Calculated properties

| compound | space group | functional | highest long-lived on-site d-electron moment in the paramagnetic (PM) phase [μB] | largest instantaneous d-shell moment m_inst [μB] | ratio of the quasiparticle effective mass to the band mass |
|---|---|---|---|---|---|
| TiTa₂W₃ | #123 | PBEsol+DMFT | 0.136 | 1.592 | 1.030 |